orthorhombic BWO (No. 29) by B3LYP => computed direct band gap 4.16 eV
chalcopyrite cadmium germanium arsenide by r2SCAN+rVV10 => computed direct band gap 0.16 eV [experimental value: band gap = 0.54 eV (298 K)]
Li2SiO3 (lithium metasilicate) (No. 36) by HSEsol => computed direct band gap 7.51 eV
NaH3Se2O6 (P21/c), on the r2SCAN structure by G₀W₀@r2SCAN, plus r2SCAN's shift by spin-orbit coupling => computed direct band gap 7.49 eV [experimental value: optical gap = 4.9 eV (single crystal, 298 K, approximate value, optical absorption edge)]